SiHCl* on the Ni-terminated δ-Ni$_{2}$Si(100) surface (axes b < a < c) was studied in rev-vdW-DF2, where its nearest-neighbour Si_ads–Ni_surf distance equals 2.20 Å, its minimum Si(ads)-Si(surf) bond distance equals 2.83 Å, its nearest-neighbour H_ads–Ni_surf distance equals 1.61 Å, its silicon–hydrogen bond length in the adsorbate equals 1.68 Å and its silicon–chlorine bond length in the adsorbate equals 2.09 Å. Within rev-vdW-DF2, SiH3(NEt2) adsorbed on bare NiAl(110) (coverage 1.08 per nm², intact) is found to have a shortest interfacial Si-Ni bond, adsorbate Si to substrate Ni of 2.28 Å.